Calculated properties

- α-cristobalite SiO2(101) with 4.9 single silanols per nm², band of the symmetric C-H stretch of CH3 bonded to N (2 modes per cell) at the reacting site after the step O-H* + SiMe2(NMe2)2 → O-SiMe2(NMe2)* + HNMe2, 1.6 nm² cell: r2SCAN+rVV10 (remark: the product may have lower forms) mean bond distance of the stretching bonds 1.098 Å, Cartesian harmonic force constant k coupling the two atoms along their bond 28.5 eV/Å²
- H-terminated Si(100)-(2×1) (one H per dimer atom), band of the O-C stretch of CH3 bonded to O (mixed with the skeletal bend at Si bonded to C, two O and Si; 3 modes per cell) at the reacting site after the step Si-H* + Si(nPr)(OMe)3 → Si-Si(nPr)(OMe)2* + MeOH, 1.2 nm² cell: PBEsol (remark: the product may have lower forms) mean bond distance of the stretching bonds 1.418 Å
- β-Si3N4(0001) with 6.0 NH2 and 6.0 NH per nm², band of the antisymmetric C-H stretch of CH2 bonded to two C (mixed with the antisymmetric C-H stretch of CH2 bonded to C and Si; antisymmetric C-H stretch of CH3 bonded to C; one mode per cell) at the reacting site after the step N-H* + Si(nPr)Cl3 → N-Si(nPr)Cl2* + HCl, 1.5 nm² cell: PBEsol (remark: the product may have lower forms) mean bond distance of the stretching bonds 1.106 Å
- clean (-111) facet of m-HfO₂, band of the Mo-O stretch of O bonded to Hf and Mo (the lower in wavenumber of 2 such; one mode per cell) at the reacting site after the step MoO2Cl2 → MoO2Cl* + Cl*, 1.3 nm² cell: r2SCAN+rVV10 (remark: the product may have lower forms) mean bond distance of the stretching bonds 1.759 Å, Cartesian harmonic force constant k coupling the two atoms along their bond 33.1 eV/Å²